Compound	Space group	Theory	Result
Ba2O6SrW	I4/m	r2SCAN	mh* (ab plane) 4.2 m0; mh* (∥ c) 9.5 m0
Cl2F4K2Se	I4/mmm	r2SCAN	mh* (ab plane) 3.2 m0; mh* (∥ c) 1.8 m0
Eu3BiV4O16	C222	r2SCAN	hole effective mass along a 3.6 m0; hole effective mass along [010] 5.1 m0; mh* (∥ c) 6.2 m0
CrSnO(BO3)	Pnma	r2SCAN+U	hole effective mass along a 1.2 m0; mh* (∥ c) 1.3 m0; hole effective mass along [010] 2.2 m0
CeLaO2Te	I4mm	r2SCAN	mh* (ab plane) 42 m0; mh* (∥ c) 22 m0
CuGa2Se3Br	Cm	r2SCAN+rVV10	hole effective mass along [010] 0.31 m0; valence-band hole effective mass at an angle of 2° to c 1.6 m0; hole eff. mass (2° from bc-plane normal) 34 m0
F8In2Ti	C2/m	r2SCAN+U+rVV10	mh* (∥ c) 0.72 m0; hole effective mass along [010] 2.3 m0; effective mass of holes normal to the (100) plane 32 m0
C17H11Br2NO2	P-1	r2SCAN+rVV10	hole eff. mass (14° from bc-plane normal) 3.3 m0; hole effective mass at 11° from the b axis 4.8 m0